| formula | space group | system | theory | formation energy for E_F in the middle of the band gap [eV] |
|---|---|---|---|---|
| Sb2S3 | C2/m, no. 12 | Sb-site Mg (MgSb), 4i, frac. coords. 0.13 0 0.49, growth conditions minimizing the defect's E_form | r2SCAN+rVV10 with HSE06 band edges | 0.68 |